Simulation summary

Task: estimate the r²SCAN+U result for barium americium molybdenum oxide (Ba2AmMoO6) in C2/m.
Answer: absolute value of eQV_zz/h at the molybdenum nucleus 2.57 MHz and maximum molybdenum nuclear quadrupole resonance (NQR) frequency 0.755 MHz

Q: What does r²SCAN+U give for MgMn2(PO4)2F2 in P-1?
A: The hole effective mass mh* at 8° to the [111] axis is 4.1 m_e and the hole effective mass mh* at 16° to the [1−11] axis is 13 m_e.

Q: What does DFT (r2SCAN) give for lithium plutonium zirconium selenide (Li2PuZr2Se6) in C2/m?
A: The modulus of the Pu atomic spin moment with SO coupling is 4.71 μ_B and the modulus of the Zr atomic spin moment with SO coupling is 0.20 μ_B.

Task: estimate the DFT (r2SCAN) result for magnesium rhodium gallium silicide (Mg4Rh2GaSi) in P-6m2.
Answer: n(Rh 4d) per atom summed over filled states 8.7, band center ε_4d − EF of occupied Rh states -2.62 eV, n(Ga 4s) per atom summed over filled states 1.4, band center ε_4s − EF of occupied Ga states -6.71 eV, n(Ga 4p) per atom summed over filled states 2.8 and band center ε_4p − EF of occupied Ga states -2.92 eV

Task: estimate the r²SCAN+rVV10 result for Cs2SbAs2 in Fmmm.
Answer: theoretical Eg^dir 0.48 eV and theoretical band gap including spin-orbit coupling 0.48 eV

Task: estimate the DFT (r2SCAN) result for CsRhSe2O8 in P-3.
Answer: Se-site Vzz -6.96 ×10²¹ V/m² and EFG asymmetry (Se) 0.00

Q: What does DFT (r2SCAN) give for effenbergerite (CuBaSi4O10)?
A: The 11 component of the elastic stiffness tensor in Voigt notation is 168 GPa, the 12 component of the elastic stiffness tensor in Voigt notation is 104 GPa, the 13 component of the elastic stiffness tensor in Voigt notation is 63.0 GPa, the 33 component of the elastic stiffness tensor in Voigt notation is 99.4 GPa, the 44 component of the elastic stiffness tensor in Voigt notation is 20.5 GPa and the 66 component of the elastic stiffness tensor in Voigt notation is 51.6 GPa.

Q: What does DFT (r2SCAN) give for NiPd6Cu in C2/m?
A: The magnetic moment is 0.3 μB/atom.

Task: estimate the r²SCAN shifted to the HSE06 gap result for lithium uranium oxide (Li6UO6) in R-3m.
Answer: photon energy at which the direct absorption coefficient reaches 1 μm⁻¹ 4.64 eV, theoretical absorption edge offset above Eg 0.58 eV, photon energy at which the direct absorption coefficient reaches 10 μm⁻¹ 5.36 eV, direct-transition absorption coefficient α(589 nm) 0.00 per μm and ideal solar conversion efficiency of a 0.5 micron thick PV cell without phonon-assisted absorption 0.0 %

Q: What does r²SCAN+rVV10 give for LaCsSiSe4 in P2_1?
A: The electron DOS mass mde is 2.3 m_e, the effective DOS Nc (T = 300 K) is 8.8e+19 cm^-3, the energy offset of the second conduction band from the first is 0.25 eV, the effective mass (holes) is 0.86 m_e, the hole DOS effective mass is 2.3 m_e and the effective DOS Nv (T = 300 K) is 9e+19 cm^-3.

Task: estimate the DFT (r2SCAN) result for HfNi11P in C2/m.
Answer: volume 11 A^3/atom

Task: estimate the r²SCAN+U result for scandium chromium vanadium oxide (ScCrV2O6) in P1.
Answer: n(O 2p) per atom summed over filled states 5.0 and barycentre of the filled part of the O 2p band referenced to the valence band edge Ev -4.31 eV

Task: estimate the r²SCAN+rVV10 result for C12H12N10O10S2Zn in P-1.
Answer: 11 component of the elastic stiffness tensor in Voigt notation 18.1 GPa, 12 component of the elastic stiffness tensor in Voigt notation 18.0 GPa, 13 component of the elastic stiffness tensor in Voigt notation 13.4 GPa, 22 component of the elastic stiffness tensor in Voigt notation 41.5 GPa, 23 component of the elastic stiffness tensor in Voigt notation 14.6 GPa and 33 component of the elastic stiffness tensor in Voigt notation 30.2 GPa

Q: What does DFT (r2SCAN) give for intermetallic Mg2CuAu5 in Pbam?
A: The mean Bader basin volume V_Bader of Mg is 5.5 Å³, the mean Bader basin volume V_Bader of Cu is 12.5 Å³ and the mean Bader basin volume V_Bader of Au is 21.8 Å³.

Q: What does hybrid DFT (HSE06) give for silver cobalt ruthenium fluoride (AgCoRuF6) in P-31c?
A: The magnitude of the largest Co magnetic moment within atomic spheres is 2.67 μ_B and the magnitude of the largest Ru magnetic moment within atomic spheres is 0.67 μ_B.

Q: What does r²SCAN+rVV10 give for KInAs in C2/m?
A: The energy above the hull (EAH) is 0.0 meV/atom, the cohesive energy is 2.78 eV atom⁻¹ and the density is 4.15 g/cm^3.

Task: estimate the DFT (r2SCAN) result for intermetallic Ga6Al in P4/mmm.
Answer: bulk elastic modulus 61 GPa

Q: What does DFT (r2SCAN) give for scandium hafnium phosphide (ScHf2P2) in P4/mbm?
A: The interband part of Im ε(ω) at a photon energy of 3 eV is 12 and the interband part of Im ε(ω) at a photon energy of 5 eV is 11.

Q: What does r²SCAN+U give for manganese iron niobium oxide (MnFeNb4O12) in P2_1?
A: The magnetic moment is 0.0 μB/atom.

Q: What does DFT (r2SCAN) give for Zr2CaTeO8 in Cmmm?
A: The theoretical direct band gap with SOC is 3.22 eV.

Task: estimate the DFT (r2SCAN) result for intermetallic Au6ZnGa in P-1.
Answer: density of states at the Fermi level with spin-orbit coupling 0.27 per eV per atom

Task: estimate the r²SCAN+U result for potassium lithium vanadium fluoride (KLiVF6) in C2.
Answer: effective DOS Nv (T = 300 K) 2e+21 cm^-3, energy separation to the next valence band of the same spin 2.76 eV and energy separation between the spin-up and spin-down valence-band maxima 2.76 eV

Task: estimate the DFT (r2SCAN) result for intermetallic WMnIr6 in P-6m2.
Answer: theoretical band gap 0.0 eV

Task: estimate the DFT (r2SCAN) result for Nb2Li2SeS3 in P3m1.
Answer: effective mass of electrons 0.63 m_e